With r²SCAN+rVV10, we obtain for ZrPt₂S₅Se (#8) a V/N of 21.6 Å^3/atom.
Calculations on TaPt (#51) (+2% [001] uniaxial strain) with r²SCAN yield a V/N of 16.3 Å^3/atom.
Calculations on BaSr2Zn (I4/mmm) with r²SCAN+SOC yield a V/N of 44.2 Å^3/atom.
Calculations on Cu₉Sn₂Rh (#71) with SG4 yield a V/N of 13.2 Å^3/atom.
With r²SCAN, we obtain for Ti₂HfMo₂ (#166) a V/N of 17.2 Å^3/atom.
Calculations on LaRhP (#187) with PET-OMAD-S (machine-learned potential) yield a V/N of 20.0 Å^3/atom.
Calculations on Zr₂N₂Te (#194) (15 GPa) with PBEsol yield a V/N of 15.0 Å^3/atom.
Calculations on BaSrZn₂SiAl (#156) with r²SCAN+SOC yield a V/N of 26.9 Å^3/atom.
With HSE06, we obtain for In₄AlSb₅ (#160) a V/N of 33.9 Å^3/atom.
Calculations on CuAgZnSiSTe3 (P1) with rMS-RPBEl yield a V/N of 26.0 Å^3/atom.
With PBEsol, we obtain for MgZnPb₂As₄ (#82) a V/N of 27.6 Å^3/atom.
With r²SCAN, we obtain for Ba₄CaS₅ (#139) a V/N of 31.4 Å^3/atom.